Within r²SCAN, Li2CuSn [F-43m, #216] is found to have a net magnetic moment of 0.00 μB per atom. Within r²SCAN, Ba2CuAs [R-3m, #166] is found to have a net magnetic moment of 0.00 μB per atom. Sc2NiGa8 [P4/mmm, #123] was studied in r²SCAN, where its net magnetic moment equals 0.00 μB per atom. CaSnS2 [P21/c, #14] was studied in r²SCAN+rVV10, where its net magnetic moment equals 0.00 μB per atom. Within r²SCAN, SmCu4Al8 [I4/mmm, #139] (remark: 4f moments left out) is found to have a net magnetic moment of 0.00 μB per atom. ScAlAs2 [I-42d, #122] was studied in HSE06+D3, where its net magnetic moment equals 0.00 μB per atom. Within r²SCAN, HfNiP [Pnma, #62] is found to have a net magnetic moment of 0.00 μB per atom. TaS2I2 [C2/m] was studied in HSE06+D3, where its net magnetic moment equals 0.00 μB per atom. Within r²SCAN, SnTe3O8 [Ia-3, #206] is found to have a net magnetic moment of 0.00 μB per atom. AlAsO4 [R32] was studied in r²SCAN, where its net magnetic moment equals 0.00 μB per atom. ThSF2 [Pmmn, #59] was studied in r²SCAN, where its net magnetic moment equals 0.00 μB per atom. Within r²SCAN+rVV10, NaPd3H2 [P-3m1] is found to have a net magnetic moment of 0.00 μB per atom. Within r²SCAN, Sr3YCoO6 [R-3c, #167] is found to have a net magnetic moment of 0.00 μB per atom. Within HSE06+D3, CuAlSiSe4 [I222] is found to have a net magnetic moment of 0.00 μB per atom. YHf2W3Re3 [P-3m1, #164] was studied in r²SCAN, where its net magnetic moment equals 0.00 μB per atom. rhodium monoboride [P-6m2, #187] was studied in r²SCAN+rVV10, where its net magnetic moment equals 0.00 μB per atom. CaZnOS [P63mc] was studied in r²SCAN+rVV10, where its net magnetic moment equals 0.00 μB per atom. Within r²SCAN+D4, baddeleyite-type NbON [P21/c] is found to have a net magnetic moment of 0.00 μB per atom. SbO(AsO4) [C2/c] was studied in r²SCAN, where its net magnetic moment equals 0.00 μB per atom. Within r²SCAN+rVV10, Na3AlTe3 [C2/c] is found to have a net magnetic moment of 0.00 μB per atom. CuZnTe2 [Pmc21, #26] was studied in PBE, where its net magnetic moment equals 0.00 μB per atom. PbNbSe2 [P-6m2, #187] was studied in r²SCAN+rVV10, where its net magnetic moment equals 0.00 μB per atom. CsPaO3 [Cmcm] was studied in r²SCAN+rVV10, where its net magnetic moment equals 0.00 μB per atom. Pd3Ga4Sn3 [Im-3m, #229] was studied in r²SCAN+rVV10, where its net magnetic moment equals 0.00 μB per atom.